Simulation summary

Fe3Ge2Rh3Si (space group P-6) by PBEsol (remark: doubtful: the cell and its end members may not have kept one structure) => energy of mixing ΔE_mix (reference states: FeRhGe and FeRhSi, both in space group P-62m) 6.049 meV per atom